Computed values

Task: estimate the RPBE//r2SCAN+rVV10 result for the etch reaction ZnCl2(s) + 2 PMe3(g) → ZnCl2(PMe3)2(g) of ZnCl2(s) (Pna21) (remark: only r2SCAN+rVV10 has a lab check's verdict).
Answer: total reaction energy per atom removed -0.80 eV

Q: What does r2SCAN ΔSCF on r2SCAN+rVV10 geometries give for a Ti atom (bonded to 4 Cl, and to Ru of the surface) of intact adsorbed TiCl4 on adsorbate-free Ru(0001) (coverage 0.99 × 10¹⁴ cm⁻²) (remark: its lab check passed, but had no case like this; its calibration, in a metal, may not carry over; less sure for a transition metal in a compound)?
A: The Ti 2p3/2 binding energy (referenced to the Fermi level, calibrated to one measured line) is 454.61 eV.

Task: estimate the HSE06 at r2SCAN's lattice result for C on Si's site next to interstitial Li in α-quartz SiO2 (P3221) (charge -1, C1 symmetry).
Answer: mean separation of the defect's carbon atom from 2 neighbouring oxygen atoms 1.327 Å

Task: estimate the rev-vdW-DF2 result for CH3CH2CH3(ads) on Mo(111).
Answer: ZPE change on adsorption 0 eV, adsorbate net charge from Bader charge analysis -0.05 e, change in work function due to adsorption of one adsorbate per 1.2 nm² -0.39 eV and harmonic ν_max of the adsorbate 3005 cm-1

Q: What does HSE06 (partly with r2SCAN force constants) + T-matrix and Boltzmann transport give for interstitial B (B_i) in zinc-blende Ge0.5Si0.5 (ordered cell, defect charge +1, scattering by free carriers not included) (remark: the same calculation in r2SCAN missed its lab check on dopants that give free carriers; from a small supercell, whose images affect the defect strongly; the real, disordered material conducts heat much less well)?
A: The lattice thermal conductivity at room temperature for a defect concentration of 1 × 10¹⁷ cm⁻³ is 133 W/mK, the κL at room temperature with 1 × 10¹⁸ defects/cm³ is 131 W/mK, the lattice thermal conductivity κl (300 K, 1e19 defects/cm³) is 120 W/mK, the κ_latt(300 K) at a defect concentration of 1×10²⁰ cm⁻³ is 83.8 W/mK and the phononic thermal conductivity at room temperature with 1 × 10²¹ defects per cubic centimetre is 42.6 W/mK.

Task: estimate the ωB97M-V/SMD//B3LYP-D4 with no outer waters result for aqueous [B(C3H3O4)(OH)2(H2O)] (tetrahedral, singlet, ligand bound by 1 carboxyl O, protonated at carboxyl O; ligand, in any protonation state: malonate).
Answer: B charge in Knizia's intrinsic atomic orbital scheme 0.94 e, intrinsic atomic orbital charge on the malonate ligand -0.48 e, average IAO charge per hydroxide ligand -0.38 e, net IAO charge on the coordinated water molecule 0.31 e and IAO partial charge of the most positively charged hydrogen atom 0.454 e

Task: estimate the r2SCAN-D4//ωB97X-D3(BJ) result for dissociative electron ionisation of an isolated CH2BrI molecule into CH2I⁺, atomic bromine and 2 outgoing electrons.
Answer: thermochemical threshold Eth(0 K) 11.13 eV

Task: estimate the r2SCAN (VASP) result for substitutional Y on the Ga site at the (111) intrinsic stacking fault in GaP (gallium phosphide) (F-43m) (q = 0).
Answer: relaxation volume far from the fault 19.4 Å³

Task: estimate the PBEsol ΔSCF on r2SCAN+rVV10 geometries result for an N atom (bonded to 2 C and Si, and to Ti of the surface; one of 2 alike) of intact adsorbed SiMe2(NMe2)2 on pristine TiN(100) (coverage 0.86 × 10¹⁴ cm⁻²) (remark: not checked against measurements; the hole is probably overscreened in this small cell).
Answer: vacuum-referenced N 1s binding-energy shift (work function of the adsorbate-free surface added) vs. gas-phase SiMe2(NMe2)2 (N bonded to 2 C and Si) -0.13 eV

Q: What does B3LYP-D4/C-PCM give for the second intermediate in the aqueous cleavage of the Si-C bond of SiF3-CH3 (a cluster model of a low-k organosilicate) by NH2O⁻ (3 further explicit waters, etchant at 1 mol/L, associative path; at this point: adduct)?
A: The Si–C(leaving group) distance is 1.917 Å.

Q: What does hybrid DFT (HSE06) give for a Si dangling bond (backed by two Si and one Ge) with added H near the interface of HfO2/SiO2 on Si0.75Ge0.25(001) strained to Si (0.5 Å into the Si0.75Ge0.25 from interface 1, the upper (001) face of Si0.75Ge0.25 against SiO2) (remark: one site in one model; a lower structure may be missing; this method missed its lab check)?
A: The E_pass (vs. H2 molecules, EF at Si0.75Ge0.25 midgap, exothermic if negative) is -1.20 eV.

Task: estimate the r2SCAN+rVV10 result for the reaction Si-N + H2 → Si-H + H-N of one molecule with one Si-N bond in silicon-rich hydrogenated amorphous silicon nitride (SiN:H) with 13% H (modelled as Si52N56H16) (at one 1.79 Å bond picked for a low transition state, with the attacked Si bonded to 2 N and 2 Si, and the leaving N to 3 Si at angles of 112° and 115° to the bond, at the transition state) (remark: the glass is a bond-switching model; the attacked bond doesn't fully break).
Answer: partial charge of the attacked silicon from Bader analysis 1.45 e, q_Bader(leaving N) -2.12 e, q_Bader(attacking H of the molecule) -0.45 e and Bader charge on the transferred H atom 0.33 e

Q: What does r2SCAN+rVV10 give for (Al, Ta) co-doped monoclinic ZrO2 (P21/c) with 6.25% Al and 6.25% Ta on the cation sites (zero stress, one Zr28Al2Ta2O64 special quasirandom structure (SQS)) (remark: not checked against measurements)?
A: The orientationally averaged ε∞ is 4.84.

Q: What does RPBE give for N segregant at the Ti-terminated Ru(0001)/TiN(111) coincidence interface (A = 1.01 nm² per solute, coincidence lattice of 16:13 surface meshes, azimuthal rotation 13.9°, TiN strained by 0.3% and 0.3%) (remark: the same calculation in r2SCAN missed its lab check; an idealized interface, with no sites tried inside the TiN; the conductor would break within itself first)?
A: The solute-induced change in the work of separation per solute atom in the Rice-Wang model, solute on the Ru side after fracture (negative = embrittling) is -0.26 eV.

Task: estimate the HSE06 (relaxed in HSE06) + transition-state theory with r2SCAN prefactors result for oxygen vacancy in amorphous Ga–Zn–O (Ga:Zn = 1:2) (156-atom supercell, sample 6) (remark: a learned potential made the glass; not checked against measurements).
Answer: log10 diffusion coefficient (cm²/s) of the defect with charge +2 at T = 100 °C -16.2, log10 diffusion coefficient (cm²/s) of the defect with charge +2 at T = 200 °C -13.0, log10 diffusion coefficient (cm²/s) of the defect with charge +2 at T = 300 °C -11.0 and log10 diffusion coefficient (cm²/s) of the defect with charge +2 at T = 400 °C -9.7

Task: estimate the r2SCAN-D4//PBE0-D3(BJ) result for the gas-phase reaction ReO3(NEt2) → ReO3 + NEt2 (remark: not checked against measurements).
Answer: bond dissociation enthalpy (BDE) at 298 K 349.6 kJ/mol